Calculated properties

* rock-salt cesium bromide, neutral cesium vacancy, 32-site supercell, μ_Br at the Br-rich limit: SevenNet-l3i5+D3(BJ) (machine-learned potential) formation energy -0.9 eV